DFT results

Crystal	Case	Theory	Remark	Result
clean Mo(110)	reaction MoO2Cl2 → MoO2Cl2* (between the inhibitors) at a full inhibitor layer of hexanethiol (bound by HexSH → C6H13S* + ½ H2; 5.9 per nm²), less one molecule per cell,, cell footprint 1.54 nm²	optB88-vdW//r²SCAN+rVV10	not checked against measurements; the adsorbed precursor is ionized, so this holds only at about one per cell; the inhibitors move aside, over an unknown barrier; the reference layer relaxed to a lower form; the top may be a constrained point on the way into the layer	transition-state energy relative to the adsorbed state 0.63 eV
hydroxylated monoclinic HfO2(-111) slab with a terminal OH density of 2.3 nm⁻² and a bridging OH density of 2.3 nm⁻²	reaction OH* + BuSH → SBu* + H2O (BuSH = butanethiol), cell footprint 1.31 nm²	ωB97M-V//r²SCAN+rVV10	not checked against measurements	ΔE_rxn (separated reactants → adsorbed products) -1.15 eV; E(separated products) − E(separated reactants) -0.10 eV; desorption energy E_des of the gas-phase product 1.05 eV
OH/H-terminated Si0.5Ge0.5(100) (Si-OH and Ge-H on every dimer, alternating from side to side along the row)	reaction Ge-H* + MoOCl4 → Ge-Cl* + MoHOCl3, lateral cell area 1.22 nm², under 10 Pa of gas	transition-state theory on rev-vdW-DF2//r²SCAN+rVV10	this method missed its lab check on sticking probabilities; an electron probably moves on adsorption; one random arrangement of the alloy; with estimated vibrations	log10(k/s⁻¹) from the adsorbed state at 250 °C 2.8
hydroxylated monoclinic ZrO2(-111), with 4.5 bridging OH per nm²	reaction [C4H10O3P]H* + Hf(NMe2)4 → [C4H10O3P]Hf(NMe2)3* + HNMe2 (Hf(NMe2)4 = tetrakis(dimethylamido)hafnium) at a full inhibitor layer of butylphosphonic acid (bound by BuPO3H2 + OH* → PC4H10O3* + H2O; 4.5 per nm²), less one molecule per cell,, 1.33 nm² cell, gas at 10 Pa	transition-state theory on ωB97M-V//r²SCAN+rVV10	not checked against measurements; a chelated product may be lower; the reference layer relaxed to a lower form; the top may be a constrained point on the way into the layer; with estimated vibrations	log10 of the reverse rate constant in s⁻¹ at 250 °C -1.2
uncovered cubic TaN(100) in a distorted form	reaction HfCp(OMe)3 → C8H13HfO3* + H* (by C-H scission, with the H going to the surface's N; HfCp(OMe)3 = (cyclopentadienyl)trimethoxohafnium), cell footprint 1.54 nm²	rev-vdW-DF2//r²SCAN+rVV10	r2SCAN+rVV10 missed its lab check on barriers; its electronic state is in doubt; the ideal slab's distortion is peculiar to this cell	transition-state energy relative to the adsorbed state 1.25 eV
bare WC(0001), ending in W	reaction HfCp(NMe2)3 → C11H22HfN3* + H* (by C-H scission; HfCp(NMe2)3 = (cyclopentadienyl)tris(dimethylamido)hafnium), 0.88 nm² cell	r²SCAN+rVV10	this method missed its lab check on barriers; crowded by its periodic images	transition-state energy relative to the adsorbed state 0.56 eV; energy of the transition state with respect to the separated reactants -2.94 eV
β-Si3N4(0001) with 6.0 OH and 6.0 NH per nm², carrying the product of O-H* + Ru(EtCp)(dmpd) → O-Ru(EtCp)* + Hdmpd	reaction Ru(EtCp)* + H2 → RuH* + EtCpH, cell footprint 1.50 nm²	ωB97M-V//r²SCAN+rVV10	not checked against measurements; a lower path may exist; includes a rearrangement of the surface; the reference surface relaxed to a lower form; the slab has a lower form	transition-state energy relative to the adsorbed state 1.54 eV
amorphous WO3 with an OH density of 4.1 nm⁻², as a model of native W oxide	reaction O-H* + Ru(chd)(CO)3 → O-Ru(CO)3(chd·H)* (Ru(chd)(CO)3 = tricarbonyl(1,3-cyclohexadiene)ruthenium), lateral cell area 1.46 nm², under 10 Pa of gas	transition-state theory on r²SCAN+rVV10	this method missed its lab check on sticking probabilities; a higher saddle may lie on the way; one patch of a glass that a learned potential made	Arrhenius activation energy of the reaction from the adsorbed state at 250 °C 0.72 eV; log10 of the prefactor of the reaction from the adsorbed state in s⁻¹ at 250 °C 11.8; log10(k/s⁻¹) from the adsorbed state at 250 °C 4.9; log10 of the reverse rate constant in s⁻¹ at 250 °C 5.6; log10(r_fwd / s⁻¹) per site at 250 °C, reverse reaction neglected -2.2
clean TiN(100) surface	reaction [C6H5N]H* + AlHMe2 → [C6H5N]AlHMe* + CH4 (AlHMe2 = hydridodimethylaluminium) at a full inhibitor layer of aniline (bound by aniline → C6H6N* + ½ H2; 4.5 per nm²), cell footprint 1.78 nm²	rev-vdW-DF2//r²SCAN+rVV10	not checked against measurements; the top may be a constrained point on the way into the layer	energy of the transition state with respect to the separated reactants 0.69 eV
clean Cu(111)	reaction [C4H9S]* + TiBr4 → Br* + [C4H9S]TiBr3 at a full inhibitor layer of butanethiol (bound by BuSH → C4H9S* + ½ H2; 6.1 per nm²), less one molecule per cell,, cell footprint 1.48 nm²	r²SCAN+rVV10	not checked against measurements	E(separated products) − E(separated reactants) 0.98 eV
bare a-Al2O3	reaction SiMe3(NMe2) → SiC4H12N* + CH3* (SiMe3(NMe2) = (dimethylamino)trimethylsilane), lateral cell area 1.11 nm², under 10 Pa of gas	transition-state theory on HSE06-D3(BJ)//r²SCAN+rVV10	r2SCAN+rVV10 missed its lab check on sticking probabilities; one patch of a glass that a learned potential made; the product can fall back, so it assumes a further step that takes 1 s	log10 of the net rate per site in s⁻¹ at 150 °C, ignoring competing reactions 0.9; log10 of the net rate per site in s⁻¹ at 250 °C, ignoring competing reactions 2.9; log10 of the net rate per site in s⁻¹ at 350 °C, ignoring competing reactions 3.7; log10 of the net rate per site in s⁻¹ at 450 °C, ignoring competing reactions 1.8
W(110) with a (2×1) overlayer of 0.5 ML O in threefold hollow sites	reaction [C4H9S]* + MoCl5 → Cl* + [C4H9S]MoCl4 at a full inhibitor layer of butanethiol (bound by BuSH → C4H9S* + ½ H2; 5.3 per nm²), lateral cell area 1.70 nm², under 10 Pa of gas	transition-state theory on optB88-vdW//r²SCAN+rVV10	not checked against measurements; each molecule is taken to wait as the bound ion; with estimated vibrations	activation energy from the local Arrhenius slope for gaseous product desorption at 400 °C 1.46 eV; log10 of the first-order rate constant for desorption of the gaseous product in s⁻¹ at 400 °C 8.6
model SiOCH: methylated a-SiO2, 2.8 Si-CH3 nm⁻², 1.4 OH nm⁻²	reaction C2H3O2* + NH3 → AcOH + NH2* at a full inhibitor layer of acetic acid (bound by AcOH + OH* → C2H3O2* + H2O; 0.7 per nm²), cell footprint 1.45 nm²	optB88-vdW//r²SCAN+rVV10	r2SCAN+rVV10 missed its lab check on layers' densities and losses; a higher saddle may lie on the way; one patch of a glass that a learned potential made; the slab may have a lower form	transition-state energy relative to the adsorbed state 0.65 eV; energy of the transition state with respect to the separated reactants 0.26 eV
clean C54-TiSi2(001)	reaction C6H6N* + H2 → aniline + H* at a full inhibitor layer of aniline (bound by aniline → C6H6N* + H*; 4.5 per nm²), cell footprint 1.57 nm²	rev-vdW-DF2//r²SCAN+rVV10	r2SCAN+rVV10 missed its lab check on layers' densities and losses; other bonds change too; the slab has a lower form	ΔE_rxn (separated reactants → adsorbed products) -0.24 eV; E(separated products) − E(separated reactants) 1.37 eV; desorption energy E_des of the gas-phase product 1.61 eV
hydroxylated hexagonal La2O3(0001), with 10.0 OH per nm²	tricarbonyl(trimethylenemethane)ruthenium adsorbed on a full inhibitor layer of aniline (bound by aniline + OH* → C6H6N* + H2O; 3.3 per nm²), 1.20 nm² cell	transition-state theory on optB88-vdW//r²SCAN+rVV10	not checked against measurements; the slab has a lower form; the surface has many forms, and lower ones may exist; with estimated vibrations	Arrhenius desorption activation energy of the intact molecule at 250 °C 0.81 eV; log10 of the molecular desorption rate constant in s⁻¹ at 150 °C 7.9; log10 of the molecular desorption rate constant in s⁻¹ at 250 °C 9.8; log10 of the molecular desorption rate constant in s⁻¹ at 350 °C 11.0
GaN(0001) with 75% of the surface Ga atoms bearing OH and 25% bearing H2O	bis(ethylcyclopentadienyl)ruthenium adsorbed, cell footprint 1.05 nm²	transition-state theory on HSE06-D3(BJ)//r²SCAN+rVV10	not checked against measurements; the polar slab has an unscreened field; the slab has a lower form	Arrhenius desorption activation energy of the intact molecule at 250 °C 0.73 eV; log10 of the molecular desorption rate constant in s⁻¹ at 150 °C 8.9; log10 of the molecular desorption rate constant in s⁻¹ at 250 °C 10.5; log10 of the molecular desorption rate constant in s⁻¹ at 350 °C 11.7; log10 of the molecular desorption rate constant in s⁻¹ at 450 °C 12.4